Simulation summary

orthorhombic ordered BeTe0.5Se0.5 (space group #65) by r²SCAN+D3(BJ) -> CBM effective mass 0.44 m₀
Al4As3Sb (space group R3m) by MS-B86bl -> CBM effective mass 0.33 m₀
tetragonal AgBO4Zn2 (space group #121) by HSE12 -> CBM effective mass 0.34 m₀
Li2BaSnTe2Se2 (space group Fmm2) by DFT (r2SCAN) -> CBM effective mass 0.40 m₀
RbNaLi2Se2 (space group P4mm) by WC -> CBM effective mass 0.26 m₀
monoclinic HgLi2SSe3Si (space group #8) by DFT (r2SCAN) -> CBM effective mass 0.20 m₀
rhombohedral Al2InN4Sc (space group #160) by revTPSS -> CBM effective mass 0.57 m₀
PbGe2S2Se (space group Cmc21) by DFT (r2SCAN) -> CBM effective mass 0.23 m₀
monoclinic ordered GeS0.4Te0.6 (space group #8) by hybrid DFT (HSE06) -> CBM effective mass 0.20 m₀
tetragonal AgCu2PSe4 (space group #121) by DFT (r2SCAN) -> CBM effective mass 0.09 m₀
tetragonal In2LiNaTe4 (space group #82) by mBEEF -> CBM effective mass 0.28 m₀
tetragonal CdLiPTe4 (space group #82) by optB88-vdW -> CBM effective mass 0.78 m₀